Simulation summary

Compound	Case	Theory	Remark	Uncorrected E_vac relative to O2 at 0 K [eV]
zero-bias MIM junction of FE ZrO2(111) (Pca2_1) with Ru(0001) on both sides	6 cation planes thick, hcp Ru strained to fit the film, abrupt single-domain model, polarization counted from cubic fluorite, polarized from bottom to top, with one O vacancy just above cation plane 4 from the bottom (by its place in the cubic fluorite), on a site that is fourfold in the bulk, one per 46 Å², neutral cell	LDA on r2SCAN+rVV10 geometries	not checked against measurements	6.35